First-principles data

crystal & symmetry & method & result \\
\hline
Ca$_{3}$Au$_{2}$Sn$_{4}$ & C2/m & r²SCAN & permittivity at 633 nm (ε1) -1.1; permittivity at 633 nm (ε2) 27 \\
TlYCu$_{2}$F$_{8}$ & I422 & HSE06 & theoretical band gap 3.9 eV \\
PbMgSi2O6 & C2/c & r²SCAN & mean Bader charge (Pb) 1.47 e; mean Bader charge (Mg) 1.78 e; mean Bader charge (Si) 3.32 e; mean Bader charge (O) -1.65 e \\
Li2CoO3 & C2/m & r2SCAN with spin–orbit coupling & magnetic anisotropy constant 0.78 MJ/m³; magnetic anisotropy energy 0.23 meV per magnetic atom \\
LiBF$_{4}$·H$_{2}$O & Pnna & r²SCAN & nearest neighbours (H–O) 0.97 Å; nearest neighbours (B–F) 1.40 Å; nearest neighbours (Li–F) 2.00 Å \\
NaCuRe2O8 & C2/m & r²SCAN & electron density of states mass 7.4 m_e; effective density of conduction states at 300 K 5.1e+20 per cm³; distance to the next conduction band 0.08 eV; hole mass 3.5 m_e; hole density of states mass 13 m_e; effective density of valence states at 300 K 1.2e+21 per cm³ \\
Mn$_{13}$FeSi$_{2}$O$_{22}$ & P$\bar{3}$m1 & HSE06 & theoretical gap of one spin 4.18 eV \\
FrClO4 & P42/nmc & HSE06 & theoretical band gap 7.3 eV \\
NdRuGe & P4/nmm & r²SCAN & colour CIELAB (L*) 75; colour CIELAB (a*) -6; colour CIELAB (b*) 3; colour CIELAB (C*) 7 \\
Cu8Al & I4/mmm & r²SCAN & states at the Fermi level per eV per atom of its element (Cu 3d) 0.11; states at the Fermi level per eV per atom of its element (Al 3p) 0.51 \\
Ba$_{8}$InGa$_{2}$ & C2/m & r²SCAN & mean Bader basin volume (Ba) 38.7 Å³; mean Bader basin volume (In) 68.8 Å³; mean Bader basin volume (Ga) 56.7 Å³ \\
Hf$_{2}$ZrNi$_{4}$As$_{4}$ & Pm & r²SCAN & elastic constant (C46) -0.4 GPa \\
Bi2O2(C4O4) & C2/m & r2SCAN+rVV10 & hydrostatic bulk modulus 36.8 GPa \\
CoCN$_{2}$ & P6$_{3}$/mmc & r²SCAN & mean electron effective mass 3.80 electron masses \\
Nb$_{2}$FeRuSb$_{2}$ & Pm & r2SCAN shifted to the HSE06 gap & theoretical onset above band gap 0.90 eV; onset of direct absorption at 10 per μm 2.18 eV; direct absorption at 589 nm 3.7 per μm; efficiency of an ideal solar cell 0.5 μm thick by direct absorption 13.8 % \\
Sc4CoIn & Immm & r²SCAN & nearest neighbours (Sc–Co) 2.38 Å; nearest neighbours (Sc–In) 3.12 Å \\